First-principles data

* TaNbSe (P4/nmm): rev-vdW-DF2 volume 18.8 Å³ per atom
* Cd₃TeS₂ (Cmc2₁): a calculation of effective masses (r2SCAN on HSE06's structure, without spin-orbit coupling) holes' distance to the next band at their edge 0.01 eV
* CaIn₂Sb₂ (P6₃/mmc): r2SCAN+rVV10 elongation of the equilibrium shape 1.15, flatness of the equilibrium shape 1, share of the equilibrium shape on its main form of face 37 %, mean surface energy of the equilibrium shape 0.70 J/m², formation energy of a 5 nm particle -0.396 eV per atom, sphericity of the equilibrium shape 0.96
* Li₄Cu₃Ni₃Te₂O₁₆ (Cm), neutral vacancy on the O sublattice, μ_O at the O-rich limit: r²SCAN formation energy 1.65 eV